crystal & space group & method & remark & result & observed \\
\hline
monoclinic Cl$_3$OPr$_2$ & C2/m & HSE & 4f levels left out & calculated smallest direct gap 1.68 eV & - \\
ThHfV2O9 & Cmc21 & r2SCAN+U & - & calculated smallest direct gap 3.52 eV & - \\
Mo2Si2O7 & P-31m & r2SCANh & - & calculated smallest direct gap 2.94 eV; theoretical density 4.28 g cm⁻³ & - \\
hexagonal B$_2$Pt$_3$S$_6$ & P6/m & HSE & - & calculated smallest direct gap 1.34 eV & - \\
trigonal Mg$_3$Mn$_2$Mo$_7$N$_{14}$OZn$_3$ & P3m1 & HSE & - & calculated smallest direct gap 1.50 eV & - \\
orthorhombic B$_2$C$_2$Mg & Cmce & HSE & - & calculated smallest direct gap 2.00 eV & - \\
monoclinic Ga$_2$Lu$_4$O$_9$ & P2$_1$/c & HSE & - & calculated smallest direct gap 4.99 eV; theoretical density 8.11 g cm⁻³; energy relative to the most stable decomposition products 35 meV/atom & - \\
tetragonal GeMgO$_6$Te & P4$_2$nm & HSE & - & calculated smallest direct gap 3.22 eV; calculated band-gap energy (incl. SOC) 3.23 eV; theoretical density 5.78 g cm⁻³; energy relative to the most stable decomposition products 14 meV/atom & - \\
2H-MoSe$_2$ & - & HSE & - & calculated smallest direct gap 1.82 eV & smallest direct gap = 1.42 eV (bulk) \\
cubic CaSe$_2$ & Pa$\bar{3}$ & HSE & - & calculated smallest direct gap 3.16 eV & - \\
Cu2O & Pn-3m & r²SCAN & - & calculated smallest direct gap 0.77 eV & band gap = 2.2 eV (direct) \\
rhombohedral ErKO$_2$ & R$\bar{3}$m & HSE & 4f levels left out & calculated smallest direct gap 5.70 eV & - \\